Calculated properties

With HISS, we obtain for a near-interface Si dangling bond with two Si and one Ge back-bonds at SiO2 on Si-strained Si0.5Ge0.5(001) (0.8 Å into the Si0.5Ge0.5 from interface 2, total charge 0, reaction: Si-H + H2O → Si-OH + H2) (remark: one path at one site in one model; not checked against measurements) an E(initial) w.r.t. isolated passivated site (q = 0) + gas-phase H2O of 0.38 eV, a relative energy of the transition structure (zero: neutral passivated defect alone + gaseous H2O) of 1.82 eV and an energy of the final state with respect to the neutral passivated site alone and a free H2O molecule of 0.28 eV.

Calculations on a threefold-coordinated C atom (Si_3≡C•) near the interface of SiO2 on polar 4H-SiC faces (0.8 Å into the 4H-SiC from interface 2, the C face, (000-1), of 4H-SiC against SiO2, total charge 0, reaction: C-H + H2O → C-OH + H2) with RPBE (remark: one path at one site in one model; not checked against measurements) yield an E(initial) w.r.t. isolated passivated site (q = 0) + gas-phase H2O of 0.20 eV, a relative energy of the transition structure (zero: neutral passivated defect alone + gaseous H2O) of 6.39 eV and an energy of the final state with respect to the neutral passivated site alone and a free H2O molecule of 2.59 eV.

With HISS, we obtain for Si dangling bond back-bonded to two Si and one O near the HfO2/Si(001) interface (0.4 Å into the Si from interface 1, the upper (001) face of Si against HfO2, total charge 0, reaction: Si-H + H2O → Si-OH + H2) (remark: one path at one site in one model; the reactants have a lower arrangement; the start differs between HSE06 and r2SCAN; not checked against measurements) an E(initial) w.r.t. isolated passivated site (q = 0) + gas-phase H2O of -0.09 eV.